## tetragonal SnGeO₂ [P4/nmm], +1.5% biaxial strain in the (001) plane, other dimensions held
rVV10 results
energy relative to the unstrained cell: 4.127 meV/atom
mean in-plane stress, positive in tension: 2.565 GPa

## orthorhombic YF₃ [Pnma], +4.5% biaxial strain in the (001) plane
PET-OMAD-S (machine-learned potential) results
energy relative to the unstrained cell: 26.79 meV/atom
mean in-plane stress, positive in tension: 7.810 GPa

## Li2BiNbO6 [R3], -1.5% biaxial strain in the (0001) plane
GGA-PBEsol results
energy relative to the unstrained cell: 3.669 meV/atom
mean in-plane stress, positive in tension: -3.248 GPa

## trigonal MgHgZnTe₃ [P3m1], -1.5% biaxial strain in the (0001) plane
MACE-MPA-0 (machine-learned potential) results
energy relative to the unstrained cell: 3.669 meV/atom
mean in-plane stress, positive in tension: -1.184 GPa

## Au2SrSnO4 [P-3m1], +2.4% biaxial strain in the (10-10) plane
DFT-LDA results
energy relative to the unstrained cell: 8.744 meV/atom
mean in-plane stress, positive in tension: 3.495 GPa

## HfZrTiSe₆, atomically thin sheet, -0.75% biaxial strain in its plane
LAK results
energy relative to the unstrained cell: 1.308 meV/atom
mean in-plane stress, positive in tension: -0.646 N/m

## trigonal Mg₅ZnO₆ [P31m], +1.5% shear strain between [11-20] and [0001]
rigid-ion Morse (force field) results
energy relative to the unstrained cell: 0.342 meV/atom
shear stress: 0.610 GPa

## trigonal LiSbTe₂ [P-3m1], -1% uniaxial strain along [0001]
GGA-PBEsol results
energy relative to the unstrained cell: 0.375 meV/atom
uniaxial stress, positive in tension: -0.410 GPa

## tetragonal Hg₂STe [P-4m2], +1% biaxial strain in the (001) plane, other dimensions held
MACE-MPA-0 (machine-learned potential) results
energy relative to the unstrained cell: 1.668 meV/atom
mean in-plane stress, positive in tension: 0.823 GPa

## orthorhombic Zr₃N₂O₃ [Cmcm], +0.5% uniaxial strain along [001]
GGA-PBEsol results
energy relative to the unstrained cell: 0.256 meV/atom
uniaxial stress, positive in tension: 1.249 GPa

## Ba2TiPbO6 [Amm2], +6.75% shear strain between [001] and [010]
GGA-PBEsol results
energy relative to the unstrained cell: 10.96 meV/atom
shear stress: 3.203 GPa

## tetragonal SnSi₃Ge₄ [P-4m2], +1.6% uniaxial strain along [001]
GFN1-xTB (tight binding) results
energy relative to the unstrained cell: 1.261 meV/atom
uniaxial stress, positive in tension: 1.051 GPa

## rhombohedral Sc₃In₂N₅ [R-3m], +1.5% biaxial strain in the (0001) plane
MACE-MPA-0+D3(BJ) (machine-learned potential) results
energy relative to the unstrained cell: 7.316 meV/atom
mean in-plane stress, positive in tension: 6.466 GPa

## Cd2HgTe3 [I-4m2], -2.4% biaxial strain in the (001) plane
Stillinger-Weber (force field) results
energy relative to the unstrained cell: 7.363 meV/atom
mean in-plane stress, positive in tension: -1.478 GPa

## tetragonal Ba₂ZrTiO₆ [P4/mmm], +2% biaxial strain in the (110) plane
PET-MAD-S 1.6 (machine-learned potential) results
energy relative to the unstrained cell: 10.98 meV/atom
mean in-plane stress, positive in tension: 6.140 GPa

## TaHf2NbGe4 [Pmmm], +2.4% biaxial strain in the (001) plane
PET-MAD-S 1.6 (machine-learned potential) results
energy relative to the unstrained cell: 11.65 meV/atom
mean in-plane stress, positive in tension: 3.893 GPa